Calculated properties

compound; symmetry; system; method; result
Al4Cu3CoTa4; Amm2; -; r²SCAN; energy of formation -0.3 eV per atom
YSi3; Cmcm; under 2 GPa; GGA-PBEsol; bulk modulus 104 GPa
In2Pd2AgNi; P3m1; +2% biaxial strain parallel to (11-20), zero out-of-plane strain; HSE; "density of states within about 0.2 eV of the Fermi level 0.339 states/eV per atom; energy relative to the unstrained cell 10.33 meV/atom; mean in-plane stress, positive in tension 4.832 GPa"
TaMg2O3; P-3m1; -; PET-OMat-S (machine-learned potential); lowest optical phonon at the zone centre (negative if imaginary) 125.7 cm⁻¹